- AlInZnO4 in #63: first-order quasi-harmonic phonons in HSE06 (with r²SCAN's k-mesh correction) share of the positive part of the expansion at 300 K that modes with a negative Grüneisen parameter cancel, by HSE06 3 %
- ordered AlAs0.5P0.5 in #115: first-order quasi-harmonic phonons in HSE06 (with r²SCAN's k-mesh correction) share of the positive part of the expansion at 300 K that modes with a negative Grüneisen parameter cancel, by HSE06 25 %